First-principles data

| compound | space group | functional | ΔE_f [eV atom⁻¹] |
|---|---|---|---|
| NiSi2P3 | Cm | LDA | -0.27 |
| Zr2TiMo2N5 | R3m | MACE-MPA-0 (machine-learned potential) | -1.08 |